amorphous Ga-Zn oxide (Ga:Zn = 2:1), Ga atom (neighbours O at 1.83, 1.85, 1.85 and 1.89 Å; nearest metal Ga at 3.13 Å; 4.19 Å from the defect) at an O vacancy (charge +1; the missing O was bonded to 3 Ga; nearest metals Ga at 1.8 Å, Ga at 1.8 Å, Ga at 2.6 Å, Ga at 3.5 Å and Ga at 3.5 Å) / HSE06 on r2SCAN geometries (remark: a learned potential made the glass; this form is never the stable one in HSE06) / atomic s spin population ρs in the PAW sphere 0.002 electrons / p-electron spin moment of the atom within its PAW sphere 0.001 electrons / nd↑ − nd↓ in the atom's PAW sphere 0.001 electrons
amorphous gallium zinc oxide with an atomic Ga:Zn ratio of 5:1, Ga atom (neighbours O at 1.82, 1.84, 1.85 and 1.85 Å; nearest metal Ga at 3.09 Å; 3.67 Å from the defect) at an O vacancy holding one H (charge 0; as H on metal; the missing O was bonded to 3 Ga; nearest metals Ga at 1.6 Å, Ga at 1.8 Å, Ga at 2.3 Å, Ga at 3.4 Å and Ga at 3.5 Å) / HSE06 on r2SCAN geometries (remark: a learned potential made the glass; this form is never the stable one in HSE06) / atomic s spin population ρs in the PAW sphere 0.003 electrons / p-electron spin moment of the atom within its PAW sphere 0.003 electrons / nd↑ − nd↓ in the atom's PAW sphere 0.001 electrons